Task: estimate the PET-OMAD-S (machine-learned potential) result for B₂InN₂P (Cm).
Answer: ΔEf -0.2 eV/atom

Q: What does PET-OMAD-S (machine-learned potential) give for Cd₂HgS₂Se (P3m1)?
A: The ΔEf is -0.5 eV/atom.

Q: What does DFT-PBE give for B₄C₄CuLi₃ (P2/m)?
A: The ΔEf is -0.3 eV/atom.

Q: What does PET-OMat-S (machine-learned potential) give for LiNaSe₂ (P6̄m2)?
A: The ΔEf is -0.8 eV/atom.